| formula | symmetry | system | method | remark | substitutional energy [eV] |
|---|---|---|---|---|---|
| perovskite GaYO3 | Pnma | Y-site Sc, 1 of 8 replaced | LDA | doubtful: it includes the strain energy of another functional's geometry | 0.7 |
| WVTi3C5 | R3m | C-site P (site 4 of 5), 1 of 20 replaced | PBEsol | - | 0.9 |
| La6GeSe5 | C2/m | Se-site I (site 3 of 3), 1 of 15 replaced | PBEsol | - | 1.6 |
| Zr3HfO | R-3m | O-site F, 1 of 7 replaced | HSE06 | - | 2.0 |
| davemaoite (calcium metasilicate) | Pm-3m | Ca-site Co, 1 of 7 replaced | PBEsol | doubtful: the cell's symmetry or starting geometry may have kept it from a lower structure | 7.7 |
| calcium dialuminate | C2/c | O-site Ge (site 1 of 4), 1 of 28 replaced | HSE06 | - | 9.3 |
| chalcopyrite zinc tin arsenide | I-42d | As-site Se, 1 of 16 replaced | LDA | doubtful: it includes the strain energy of another functional's geometry | 0.1 |
| HfZrTiPdNi3As4 | P1 | P substituting for As (5-fold site), 1 in 12 | PBEsol | - | -0.5 |
| BaRh2In9 | P6/mmm | Cd substituting for In (10-fold site), 1 in 18 | PBEsol | - | 0.0 |
| φ-Al10Mn3 | - | Al-site Si (13-fold site), 1 of 20 replaced | N12 | doubtful: it includes the strain energy of another functional's geometry | 0.1 |
| wolframite-type scandium tantalate | P2/c | Ta-site Mn, 1 of 8 replaced | r2SCAN+rVV10 | - | 6.4 |
| AlInP2 | Cm | P-site As (site 1 of 6), 1 of 18 replaced | HSE06 | - | 0.1 |
| double perovskite YBa2SbO6 | - | Y-site Lu, 1 of 4 replaced | PBEsol | - | 0.1 |
| Zn2HgMgSe4 | I-42m | Se-site Bi, 1 of 16 replaced | r2SCAN+D3(BJ)-ATM | doubtful: it includes the strain energy of another functional's geometry | 2.8 |
| Al2Cu4Y | I4/mmm | Cu-site Au, 1 of 16 replaced | SevenNet-0 (machine-learned potential) | - | -0.5 |
| Al2Ru3Ta | P4/mmm | Ta-site Hf, 1 of 4 replaced | optB88-vdW | doubtful: it includes the strain energy of another functional's geometry | -0.4 |
| Pd3PtTe8 | P-3m1 | Pd-site In (site 2 of 2), 1 of 9 replaced | r2SCAN+rVV10 | - | 0.4 |
| AlPt2TiSr | I-4m2 | Al-site Hg, 1 of 5 replaced | HSE06 | - | 1.4 |
| Co7Ti4Ge3Si3 | R3m | Co-site Au (12-fold site), 1 of 14 replaced | r2SCAN+rVV10 | - | 1.8 |
| CaIrO3-type magnesium metasilicate | - | Mg-site Hf, 1 of 12 replaced | r²SCAN | doubtful: two programs disagree under PBEsol | 4.1 |
| fergusonite YNbO4 | C2/c | Hf substituting for Nb, 1 in 4 | r2SCAN+rVV10 | doubtful: it includes the strain energy of another functional's geometry | 0.9 |
| tetragonal LaVO4 | I41/amd | Na substituting for La, 1 in 6 | PBEsol | - | 10.1 |
| Ge3N4 | I41/amd | Fe substituting for Ge (4-fold site), 1 in 12 | MACE-MPA-0 (machine-learned potential) | - | 1.0 |
| BaCaPb | Pnma | Bi substituting for Pb, 1 in 8 | vdW-DF2 | doubtful: it includes the strain energy of another functional's geometry | -0.5 |